Computed values

crystal  space group  method  result
Cs2KWF6  R-3m  HSE06  calculated band gap E_g 2.6 eV
VRh5Pt6  Immm  r2SCAN  absolute value of the spin moment μ_S at the V site (SOC included) 0.22 μB; total spin moment M_spin with spin–orbit coupling (SOC) 0.00 μB per formula unit
Ca3LaSb3  P2_13  r2SCAN+rVV10  magnitude of the Sb quadrupole coupling constant 94.3 MHz; highest ν_NQR(Sb) 25.5 MHz
BaZrCl6  C2/c  r2SCAN+rVV10  hole effective mass at 20° from [101] 4.4 m₀; hole effective mass at 16° from [10−1] 5.8 m₀; m_h* along b 16 m₀